| Compound | System | Functional | Remark | Fermi level, counted upwards from the conduction band minimum, at which the ion takes two electrons and parts into a neutral O vacancy and a distant ion (charge +1) [eV] |
|---|---|---|---|---|
| substitutional Cl at the O site in low-density amorphous InGaZnO4 (ρ = 5.24 g/cm³) | at an O site with original bond lengths of 1.81 and 1.86 Å (Ga–O) and 2.00 Å (Zn–O) | r2SCAN | a learned potential made the glass; not checked against measurements; one site in one model; a lower form exists | 0.56 |